| crystal | case | theory | Bader charge of Mo (ground state) [e] | Bader charge of Mo (with the core hole, counting its charge) [e] |
|---|---|---|---|---|
| Mo(110), with half a layer of O in threefold hollows (2×1) | surface Mo atom (bonded to 2 O and 10 Mo, and to O of the adsorbate; 1.1 Å below the adsorbate-free surface's top heavy atom) beside intact adsorbed BuOH, coverage 0.89 per nm² | r2SCAN on r2SCAN+rVV10 geometries | 0.69 | 0.24 |